Calculated properties

1. Ru(0001) surface with a (2×2) overlayer of O in hcp hollows at 0.25 ML coverage, band of the symmetric Ru-C stretch of CH3 bonded to three Ru (one mode per cell) at the reacting site after the step AlMe3 → AlMe2* + Me*, cell area 1.0 nm²: DFT-PBEsol (remark: such values missed their lab check in r2SCAN+rVV10; the product may have lower forms) harmonic wavenumber 393 cm-1
2. tungsten on the Al sublattice at the Σ3 (111)[1-10] symmetric tilt grain boundary in RuAl with the CsCl structure, with 3.24 solute atoms per square nanometre: r2SCAN + Landauer transport (remark: this method missed its lab check on pure metals' clean boundaries; the solute hardly binds there; the solute's site lies off the boundary plane; the functionals differ widely on the added resistance; may not be converged) specific resistance added to the clean boundary's 0.060 fΩ m², specific resistance 1.56 fΩ m², mean electron reflection probability 68.4 %, Landauer conductance per area 0.4383 ×10¹⁵ S/m²
3. tungsten carbide (WC) (P-6m2, no. 187), Ga in an interstitial position (Ga_i): DFT-r2SCAN (remark: not checked against measurements) solution energy (against bulk Ga) 8.02 eV
4. Ta-site B in amorphous Ta40W35Si25, sample mean, one value per site: RPBE on r2SCAN geometries (remark: not checked against measurements; a learned potential made the glass; some hops differ from the host atom's; only 1 site gave a value; sites were chosen for an easy hop of the host's atom) binding energy to a neighbouring Ta vacancy (positive if they attract) -0.17 eV, activation energy of the vacancy hop relative to Ta's own (barrier difference less binding) -0.45 eV
5. CuAu-I ordered InGaAs2, Si–vacancy defect pair (SiIn–VIn), mostly random alloy modeled as a (001) monolayer superlattice of In and Ga, -2 charge state, Cs point symmetry: PBEsol at r2SCAN's lattice mean distance from Si to 4 As neighbours (for the defect's Si, 64-site cell, one k-point) 2.433 Å
6. cleavage of SiH3N(CH3)2* into SiH2N(CH3)2* + H* on a NbSi2(10-12) slab terminated by Si and pre-covered by 3.9 CH3O per nm², surface cell area 1.53 nm²: harmonic transition-state theory on RPBE//rev-vdW-DF2 (remark: the layer rearranges into a higher form than its reference, and a lower one may exist; may be too fast, as any rise to the separated fragments isn't counted) log10 of the reaction probability per collision from the gas (300 °C, if the layer doesn't block it) -6.2
7. rearranged form of bare monoclinic HfO2(001), then modified (O replaced by S: 11.4 per nm²), recoil ejection of HfS from the surface, kick along the outward normal to the group HfS as a whole with ligands that it shared with its neighbours, which has 2 Hf-O, 4 Hf-S and 2 S-Hf bonds to the surface and whose Hf lies 1.36 Å below the highest atom, 1.06 nm² cell at 0 K, one trajectory after a recoil of 19.54 eV: r2SCAN molecular dynamics kinetic energy of the HfS along the normal (at 301.03 fs) 1.19 eV, kinetic energy of the HfS along the normal (at 349.03 fs) 1.10 eV
8. gas-phase abstraction pathway from SiH3N(CH3)2 + CF3 to SiH3N(CH2)(CH3) + CHF3: transition-state theory with Eckart tunneling on PW6B95-D3(BJ)//ωB97X-D3(BJ) log10 of the rate constant in cm³ molecule⁻¹ s⁻¹ (100 °C, high-pressure limit) -14.9, log10 of the rate constant in cm³ molecule⁻¹ s⁻¹ (200 °C, high-pressure limit) -14.7, log10 of the rate constant in cm³ molecule⁻¹ s⁻¹ (300 °C, high-pressure limit) -14.6, log10 of the rate constant in cm³ molecule⁻¹ s⁻¹ (400 °C, high-pressure limit) -14.4
9. Si2H6 decomposition (Si2H6* → 2 SiH3*) on Si-terminated tetragonal MoSi2(112) predosed with 16.9 F per nm², surface cell area 1.24 nm²: optB88-vdW//rev-vdW-DF2 (remark: the same calculation in rev-vdW-DF2 missed its lab check on clean surfaces' barriers; the surface itself rearranges; the layer has a lower arrangement that the search missed; the layer rearranges into a higher form than its reference, and a lower one may exist; may include a further rebuilding of the surface; only an estimate, as no saddle converged) activation barrier from the adsorbed reactant 3.77 eV
10. Mn replacing Si at the Σ = 9 (221)[1-10] symmetrical tilt grain boundary in C1 (fluorite) CoSi2, with 0.79 solute atoms per square nanometre: PBEsol + Landauer transport (remark: the same calculation in r2SCAN missed its lab check on pure metals' clean boundaries; what a magnetic solute adds depends strongly on the functional; the functionals differ on the solute's moment; may not be converged) specific resistance added to the clean boundary's 0.79 fΩ m², specific resistance 2.68 fΩ m², mean electron reflection probability 68.7 %, Landauer conductance per area 0.2561 ×10¹⁵ S/m²
11. scandium monosilicide (ScSi) (Cmcm, no. 63), O–vacancy defect pair (O_i–V_Sc), in a hole beside the vacant site: DFT-r2SCAN (remark: another form may be the real one) relaxation volume (192-site supercell) 6.5 Å³, distance from the defect atom to the nearest Si atom 1.80 Å, distance from the O defect atom to the center of the vacant site 2.90 Å, Bader charge of the O defect atom -1.55 e
12. gaseous MoCpBr2, name: dibromo(cyclopentadienyl)molybdenum: G0W0@ωB97X-D3(BJ)//ωB97X-D3(BJ) (remark: not checked against measurements) binding energy of occupied level 13 (counted from the highest, with levels of like energy grouped) 11.1 eV, binding energy of occupied level 14 (counted from the highest, with levels of like energy grouped) 11.2 eV, binding energy of occupied level 15 (counted from the highest, with levels of like energy grouped) 11.4 eV, binding energy of occupied level 16 (counted from the highest, with levels of like energy grouped) 11.8 eV, binding energy of occupied level 17 (counted from the highest, with levels of like energy grouped) 14.5 eV, binding energy of occupied level 18 (counted from the highest, with levels of like energy grouped) 14.6 eV